Simulation summary

Compound & Space group & System & Theory & Remark & Result \\
\hline
hafnon (HfSiO$_4$) & - & substitutional Ti on the Hf site (Ti$_{Hf}$), -2 charge state, spin-1, near-Cs symmetry & DD-PBE0 on HSE06 geometries & - & combined contribution of all hafnium atoms to the net spin magnetisation 0.02 electrons; combined contribution of all oxygen atoms to the net spin magnetisation 0.21 electrons; combined contribution of all silicon atoms to the net spin magnetisation 0.02 electrons; combined contribution of all titanium atoms to the net spin magnetisation 1.75 electrons \\
ferroelectric orthorhombic HfO$_2$ & - & substitutional W on the Hf site (W$_{Hf}$), q = -2, S = 1, approximate C1 symmetry & HSE06 hybrid DFT & this charge is never the stable one; the electron may be partly the host's own & combined contribution of all hafnium atoms to the net spin magnetisation 0.04 electrons; combined contribution of all oxygen atoms to the net spin magnetisation 0.40 electrons; combined contribution of all tungsten atoms to the net spin magnetisation 1.57 electrons \\
HfZrO$_4$ & Pc & Y–La complex (Y$_{Hf}$–La$_{Hf}$), polar orthorhombic phase, alternating Hf/Zr (001) layers, charge state -1, S = 1/2, approximately C1 symmetry & PBEsol on HSE06 geometries & this charge is never the stable one & combined contribution of all hafnium atoms to the net spin magnetisation 0.00 electrons; combined contribution of all lanthanum atoms to the net spin magnetisation 0.04 electrons; combined contribution of all oxygen atoms to the net spin magnetisation 0.97 electrons; combined contribution of all yttrium atoms to the net spin magnetisation 0.00 electrons; combined contribution of all zirconium atoms to the net spin magnetisation 0.00 electrons \\
hexagonal La$_2$O$_3$ & - & vacancy–Hf complex (V$_{O}$–Hf$_{La}$), S = 1/2 center of charge 0 and roughly Cs symmetry, on the O site coordinated by 4 La at 2.39 Å on average & DD-PBE0 on HSE06 geometries & this charge is never the stable one & combined contribution of all hafnium atoms to the net spin magnetisation 0.08 electrons; combined contribution of all lanthanum atoms to the net spin magnetisation 0.55 electrons; combined contribution of all oxygen atoms to the net spin magnetisation 0.38 electrons \\